Simulation summary

Task: estimate the RPBE result for a Ge2O≡Si• center near the interface of HfO<sub>2</sub>/SiO<sub>2</sub> with Si<sub>0.75</sub>Ge<sub>0.25</sub>(001) coherently strained to Si (0.4 Å into the Si0.75Ge0.25 from interface 4, the lower (001) face of Si0.75Ge0.25 against SiO2, total charge 0, reaction: Si• + HF → Si-F + H) (remark: one path at one site in one model; the released atom ends up bonded, not free; an end point may not be fully relaxed; not checked against measurements).
Answer: final-state energy relative to the isolated neutral dangling bond and gas-phase HF -1.33 eV